DFT results

Within DFT (PBE), rhombohedral IGZO (R3m) (-1.2% equibiaxial strain in (0001)) is found to have a strain-induced change in total energy of 2.830 meV/atom and a mean in-plane stress σ∥ (positive = tensile) of -3.103 GPa. Within MACE-MPA-0 (machine-learned potential), Ni2CuSn (Ama2) (+1% biaxial strain in the (001) plane, other dimensions held) is found to have a strain-induced change in total energy of 2.609 meV/atom and a mean in-plane stress σ∥ (positive = tensile) of 3.043 GPa. Within rev-vdW-DF2, trigonal Ge2SbAsTe5 (P3m1) (-0.5% equibiaxial strain in (0001)) is found to have a strain-induced change in total energy of 0.384 meV/atom and a mean in-plane stress σ∥ (positive = tensile) of -0.418 GPa. rhombohedral ordered AlP0.75As0.25 (R3m) (under uniaxial strain of -1% in the [1-100] direction) was studied in GFN1-xTB (tight binding), where its strain-induced change in total energy equals 0.641 meV/atom and its stress along the uniaxial loading direction (positive for tension) equals -0.961 GPa.